Mg$_2$SnGeO$_6$ [R3, rhombohedral] was studied in DFT (PBE), where its static permittivity equals 12.